O replacing P (site 1 of 2) in Al₆P₅N (P31m) (1 of 15 replaced) was studied in r²SCAN, where its substitution energy equals -2.0 eV.

Within PBEsol, W replacing Ti in ordered Zr₀.₅Ti₀.₅N (R3̄m) (1 of 7 replaced) is found to have a substitution energy of 3.2 eV.

Within r²SCAN, Se replacing S in silver copper sulfide (Pnma) (1 of 8 replaced) is found to have a substitution energy of 0.2 eV.

Within r2SCAN+SOC, Ti replacing Nb in sulvanite copper niobium sulfide (1 of 4 replaced) is found to have a substitution energy of -0.2 eV.